According to GGA-PBEsol, F atoms dispersed at random in the lattice interstices of tetragonal copper dialuminide (CuAl2) (I4/mcm, No. 140) (N_defects/N_sites = 2.9/100) has an electronic density of states at the Fermi energy, N(E_F) of 0.33 states/(eV atom). At the optB88-vdW//rev-vdW-DF2 level, the reaction Ru(acac)2(CO)2* → Ru(acac)(CO)2* + acac* on Al-terminated RuAl(100) precovered with 4.3 C2H5 per nm² (1.61 nm² cell, acac: acetylacetonate) (remark: the same calculation in rev-vdW-DF2 missed its lab check on clean surfaces' barriers; any barrier to entering the layer is left out; only an estimate, as no saddle converged) shows a TS energy vs. gas-phase reactant of -1.40 eV. According to optB86b-vdW on r²SCAN geometries, dissolved Ca in TaC (Fm-3m) (rich limits set by the pure elements or spontaneous vacancies, ignoring other compounds) (remark: the same calculation in r2SCAN missed its lab check; this route is in doubt) has an equilibrium activation energy for diffusion by the Ta vacancy mechanism, relative to its most stable site (Ta-rich limit) of 8.73 eV and a Q (V_Ta mechanism, equilibrium, C-rich, from the most stable site) of 8.13 eV. According to r²SCAN+rVV10//rev-vdW-DF2, the hydrogenation of hfac* by HCOOH* to hfacH* and HCOO* on Rh(100) (Hhfac: hexafluoroacetylacetone (enol), hfac: hexafluoroacetylacetonate) (remark: not checked against measurements) has a ΔE_r (each adsorbed species calculated separately) of -0.77 eV. According to r²SCAN on HSE06 geometries, Al on Ga's site next to Cd on Ga's site in wurtzite GaN (P63mc) (charge 0, spin 1/2, about Cs symmetry, nucleus: Ga with 4 N at 1.94 to 1.95 Å, 1.95 Å from the atom with the most spin) (remark: the isotropic part lacks core polarization; in a test radical the isotropic part was over 25% off the all-electron value) has an isotropic hyperfine parameter a(⁶⁹Ga) of -73.5 MHz and a ⁶⁹Ga anisotropic hyperfine parameter b (A∥ = a + 2b) of 1.60 MHz. At the PBEsol on rescaled r²SCAN geometries level, a pair of substitutional ruthenium (replacing molybdenum) and interstitial hydrogen atoms in cubic molybdenum (Mo) (Im-3m, No. 229) (supercell size: 108 sites) (remark: not checked against measurements; only an order of magnitude, with no vibrational entropy) shows a base-10 logarithm of the mass-action constant for pair formation at 100 °C (dilute solution, concentrations per host atom) of 2.3 and a base-10 logarithm of the mass-action constant for pair formation at 400 °C (dilute solution, concentrations per host atom) of 1.6. At the rev-vdW-DF2//r²SCAN+rVV10 level, the etch step (*O)SiF3 + HF(g) + MeOH(g) → *OH + CH3OH(g) + SiF4(g) (HF breaking the last Si-O back bond, with MeOH as the proton's relay; once the site has reacted with 1 HF) on SiO2(0001) (α-quartz, 9.7 geminal SiOH/nm²) (supercell cross-section 1.44 nm²) (remark: not checked against measurements) shows an E(slab with both reactants co-adsorbed) − E(slab) − ΣE(isolated molecules) of -1.35 eV, a ΔE (separated reactants → separated products) of -0.33 eV, a reaction energy ΔE_r (free reactants to adsorbed products, desorption excluded) of -0.84 eV and an energy required to desorb both gaseous products of 0.51 eV. According to DD-r²SCAN, C incorporated on the Al sublattice adjacent to an O vacancy in α-aluminium oxide (R-3c, No. 167) (spin state with total moment 0 μB for defect charge +3 and 1 μB for defect charge +2, metastable form of the defect at charge +2) (remark: it has rearranged away from the named sites; one charge is never the lowest (negative U); an unsure charge correction; such values missed their lab check) has a 0 K emission peak width (FWHM) for capture of a CBM electron by the +3 charge state of 0.80 eV and a PL FWHM (0 K, hole capture, initial charge +2) of 0.84 eV.